DFT results

According to optB88-vdW//rev-vdW-DF2, the bond-breaking step that turns adsorbed SiCl2CH3 into adsorbed SiClCH3 plus chlorine adatom on Si/Ti-terminated Ti5Si3(0001) (remark: not checked against measurements; the program warned about an electronic state) has a reaction energy relative to isolated adsorbed species, without coadsorbate interactions of -1.18 eV.
At the DFT (r2SCAN) level, a C–S defect pair (C_O–S_O) in baddeleyite-type hafnium(IV) oxide (charge state +2, at the O site coordinated by 3 Hf at 2.04–2.14 Å) (remark: such values missed their lab check, which had only other elements; the frozen core may make Hf's shifts 10 to 20% too large) shows a Hf 4f binding energy shift relative to defect-free bulk in the initial-state approximation (single atom 2.1 Å from the defect centre) of -0.18 eV, a Hf 4f binding energy shift relative to defect-free bulk in the initial-state approximation (single atom 2.5 Å from the defect centre) of 0.81 eV, an initial-state Hf 4f core-level binding-energy shift relative to the perfect crystal (single atom 3.1 Å from the defect center, lower value of the 2 inequivalent sites at that distance) of 0.15 eV, an initial-state Hf 4f core-level binding energy shift relative to the pristine crystal for an atom 3.1 Å from the defect center (higher value of 2 inequivalent site types at that distance) of 0.65 eV, a Hf 4f binding energy shift relative to defect-free bulk in the initial-state approximation (single atom 3.4 Å from the defect centre) of 0.42 eV and a Hf 4f binding energy shift relative to defect-free bulk in the initial-state approximation (single atom 3.7 Å from the defect centre) of 0.67 eV.
According to r2SCAN molecular dynamics, the recoil ejection of SiF from the surface of Si0.5Ge0.5(100)-(2 × 1) with singly H-capped dimer atoms and 1.6 × 10¹⁴ cm⁻² of H replaced by F (kick along the outward surface normal applied to SiF as a unit, 1 Si-Si and 2 Si-Ge surface bonds, Si 1.55 Å beneath the topmost atom, 1.22 nm² supercell, T = 0 K) (remark: not checked against measurements) has an estimated residual outward kinetic energy of SiF after escape, for a recoil energy of 7.872 eV of 0.12 eV and an estimated residual outward kinetic energy of SiF after escape, for a recoil energy of 8.767 eV of 1.41 eV.
At the LAK on r2SCAN geometries level, a Zn atom (bonded to 4 O; 3.41 Å from the defect) at an O vacancy holding two H (charge 0; as two H on metals; the missing O was bonded to 1 In and 3 Zn; nearest metals Zn at 1.8 Å, In at 1.8 Å, Zn at 2.2 Å, Zn at 2.7 Å and In at 3.2 Å) in amorphous In-Zn mixed oxide with a molar In-to-Zn ratio of 1:2 (remark: such values missed their lab check; a learned potential made the glass) shows a ⁶⁷Zn quadrupole coupling constant (C_Q) of 15.7 MHz.
At the harmonic transition-state theory on RPBE//rev-vdW-DF2 level, the bond-breaking step CH3CH2I* → CH2CH2I* + hydrogen adatom on ruthenium (0001) with a preadsorbed CO density of 9.8 nm⁻² (surface cell area 1.02 nm²) (remark: any barrier to entering the layer is left out; only an estimate, as no saddle converged; further bonds break past the saddle) shows a log10(reaction probability per collision from the gas) at 300 °C, site blocking by the layer ignored of -22.6.
According to r2SCAN+rVV10, the band of the rock of SiH2 bonded to two Si (mixed with the wag of H bonded to two Si; motion of the slab's own bonds; the higher in wavenumber of 2 such; one mode per cell) at the reacting site after the step Si2H6(g) → Si2H5* + H* (at the two atoms of one dimer (bare Si and bare Si)) on clean 2×1-reconstructed Si0.75Ge0.25(001) surface (cell area 2.4 nm²) (remark: not checked against measurements; the product may have lower forms) has a per-cell infrared absorption intensity for light polarized normal to the surface of 2.2 km/mol.
At the r2SCAN+rVV10 level, the etch step (*N)2(*NH)SiCl + HF(g) + HF(g) → (*N)2SiClF + *NH2 + HF(g) (HF breaking the Si-N back bond (to *NH), with a second HF as the proton's relay) on β-Si3N4(0001) slab covered with 6.0 Cl/nm² and 6.0 NH/nm² (1.50 nm² surface cell) (remark: one edge is a state of the slab's back; the path runs on past a lower adduct) shows a highest occupied energy level of the slab relative to vacuum after the reaction step and removal of any gaseous product of -6.56 eV and a bottom of the slab's unoccupied states relative to vacuum at the end of the step, with any evolved gas removed of -1.97 eV.
At the DFT (r2SCAN) level, O segregant at the N-terminated Ir(111)/TiN(111) coincidence interface (solute coverage 1 atom per 1.02 nm², 16:13 coincidence cell, 13.9° rotation, TiN strained 0.8% and 0.8%) (remark: this method missed its lab check; an idealized interface, with no sites tried inside the TiN) shows a change in Griffith work of interfacial separation per solute atom (Rice-Wang, negative if embrittling), solute on the iridium fracture surface of -2.02 eV and a work of separation with solute minus that without, per area (solute on the Ir side of the fracture) of -0.32 J/m^2.